Calculated properties

PBE predicts that a neutral N-site vacancy (VN) in Ge3N4 (I-43d) (28-atom cell) (remark: doubtful) has a total spin moment per cell of 0.926 μB.

PBEsol gives a Be-for-B substitution (BeB) in chalcopyrite CuBS2 (1 in 8) (remark: doubtful) a total spin moment per cell of 0.467 μB and a maximum atom-resolved spin moment of 0.031 μB.

RPBE+U predicts that a Zn-for-Na substitution (ZnNa) in rock-salt NaF (1 in 16) has a total spin moment per cell of 0.999 μB and a maximum atom-resolved spin moment of 0.383 μB.

WC gives a Bi-for-Sn substitution (BiSn) in ordered Sn0.25Si0.75O2 (Immm) (1 in 4) a total spin moment per cell of 0.926 μB and a maximum atom-resolved spin moment of 0.217 μB.

PBE predicts that a neutral Ga-site vacancy (VGa) (site 2 of 2) in GaAl2N3 (Cm) (36-atom cell) has a total spin moment per cell of 3 μB and a maximum atom-resolved spin moment of 0.425 μB.

PBEsol predicts that a neutral N-site vacancy (VN) (site 7 of 8) in Al3B5N8 (Cm) (32-atom cell) (remark: doubtful) has a total spin moment per cell of 0.342 μB and a maximum atom-resolved spin moment of 0.048 μB.

PBEsol gives a neutral Si-site vacancy (VSi) (site 1 of 2) in ordered Ge1.5Si1.5N4 (C2) (28-atom cell) a total spin moment per cell of 4.001 μB.

PBE predicts that a neutral Ge-site vacancy (VGe) in ordered Sn0.5Ge0.5O2 (Pmn21) (24-atom cell) has a total spin moment per cell of 3.998 μB and a maximum atom-resolved spin moment of 0.442 μB.